Computed values

reconstructed bare monoclinic HfO$_{2}$(001) with 2.8 nm⁻² of O sites then each taken by 2 F, recoil ejection of HfF2 from the surface, whole-group outward normal kick of HfF$_{2}$ (shared ligands counted), surface bonds 4 Hf-O + 2 F-Hf, Hf depth 1.21 Å below the highest atom, 1.06 nm² cell at 0 K by r2SCAN+rVV10 on r2SCAN geometries (remark: not checked against measurements; may be of another electronic state than r2SCAN's) -> frozen-atom removal energy (to take neutral HfF2 far away with every atom frozen) 18.21 eV